DFT results

Task: estimate the DFT-PBE result for WMoGeSi₃ (space group Amm2, #38).
Answer: longest distance from Mo to its first shell of neighbours 2.666 Å

Task: estimate the DFT-PBEsol result for GeSi2O6 (space group C2) (-4.5% biaxial strain in the (001) plane, other dimensions held).
Answer: mean distance to the nearest neighbour 1.636 Å, shortest distance from Si to its first shell of neighbours 1.620 Å and longest distance from Si to its first shell of neighbours 1.630 Å

Task: estimate the DFT-PBEsol result for Ga₃Ge (space group C2/m, #12).
Answer: density of states within about 0.2 eV of the Fermi level 0.408 states/eV per atom

Q: What does DFT-r2SCAN give for RbLaSi₄ (space group Pmmm, #47) (remark: doubtful: it includes the strain energy of another functional's geometry)?
A: The formation energy is -0.27 eV/atom.